Simulation summary

BiSe (R-3m) was studied in r²SCAN+D4, where its bulk modulus K equals 32 GPa.

Within PBEsol, Ca8PbCu7F32 (Cmmm) is found to have a bulk modulus K of 73 GPa.

GaAsO3 (R-3) was studied in r²SCAN+rVV10, where its bulk modulus K equals 52 GPa.

Within r2SCAN, Mn5Si3-type Zr5Si3 (P63/mcm) is found to have a bulk modulus K of 133 GPa.

Within r2SCAN, TlBa2InO5 (Ima2) is found to have a bulk modulus K of 97 GPa.

Within r²SCAN+rVV10, LiZn3InS5 (I-4) is found to have a bulk modulus K of 63 GPa.

Within r2SCAN, CoNi12Ga2Sb (P4/mmm) is found to have a bulk modulus K of 202 GPa.

Within r2SCAN, Hf3S4 (Cmmm) is found to have a bulk modulus K of 113 GPa.

LuY4Co4Al3 (Cmcm) was studied in r2SCAN, where its bulk modulus K equals 79 GPa.

V2Mn3As3 (P63/mcm) was studied in r²SCAN+rVV10, where its bulk modulus K equals 83 GPa.

Within r2SCAN, Pb2MoO5 (C2/m) is found to have a bulk modulus K of 35 GPa.

Within r²SCAN+rVV10, RbSm2CuS4 (Cmcm) is found to have a bulk modulus K of 58 GPa.